DFT results

Task: estimate the ωB97M-V/C-PCM//B3LYP-D4 result for In(OH)2(H2O)–AsH2 + H3O⁺(aq) (In–As acid hydrolysis, InAs cluster model) (hydrolysis reaction, 4 additional explicit waters, etchant concentration 1 mol/L) (remark: this method missed its lab check; the metal has fewer neighbors than in many solids, so may react far more easily than its film; the metal may hold too few waters; ωB97M-V's barriers on metals are below measured ones).
Answer: Δ‡G at 25 °C (greatest increase from the reactants or any preceding local minimum) 113.0 kJ mol⁻¹ and log10 of the per-bond transition state theory rate in s⁻¹ at 25 °C in 1 M etchant -7.0

Task: estimate the ωB97M-V/SMD//B3LYP-D4 result for the aqueous oxidation of the Si-Si bond of Si(OH)3-SiH2F (a cluster model of silicon) by peracetic acid (3 further explicit waters, etchant at 1 mol/L, multistep oxidation) (remark: this method missed its lab check; a lower path may exist).
Answer: Δ‡G at 25 °C (greatest increase from the reactants or any preceding local minimum) 58.8 kJ mol⁻¹, log10 of the per-bond transition state theory rate in s⁻¹ at 25 °C in 1 M etchant 2.5 and common logarithm of the per-bond second-order rate constant k_2 in L mol⁻¹ s⁻¹ (Eyring theory, 25 °C, infinite dilution) 2.5

Task: estimate the LC-ωPBE-D3(BJ)/SMD//B3LYP-D4 result for the Si–H bond of SiH2(GeH3)–H, a SiGe cluster model, cleaved by F⁻ with NH4⁺ in water (3 more waters included explicitly, 1 mol dm⁻³ etchant with its components already associated, proceeds associatively) (remark: this method missed its lab check).
Answer: Δ‡G at 25 °C (greatest increase from the reactants or any preceding local minimum) 99.6 kJ mol⁻¹ and log10 of the per-bond transition state theory rate in s⁻¹ at 25 °C with 1 M preformed etchant complex -4.7

Q: What does PBE0-D3(BJ)/SMD//B3LYP-D4 give for the rupture of the Mo–N linkage of MoO2(OH)-NHMoO2OH, a molecular model of the oxidised molybdenum nitride surface, by the F⁻ anion in aqueous medium (plus 3 explicit H2O, etchant conc. 1 M, route beginning with attachment of the incoming group to the metal) (remark: this method missed its lab check; the metal has fewer neighbors than in many solids, so may react far more easily than its film; the metal may hold too few waters; ωB97M-V's barriers on metals are below measured ones; forms with a further bridge, which can be much lower, were left out)?
A: The Δ‡G at 25 °C (greatest increase from the reactants or any preceding local minimum) is 8.4 kJ mol⁻¹ and the log10 of the per-bond transition state theory rate in s⁻¹ at 25 °C in 1 M etchant is 11.3.